Calculated properties

compound & symmetry & method & average volume per atom [A^3/atom] \\
\hline
scandium telluride ScTe5 & Cmcm, No. 63 & r²SCAN+D4 & 34 \\
CsSrSiO3(OH) & P2_1, No. 4 & r²SCANh & 18 \\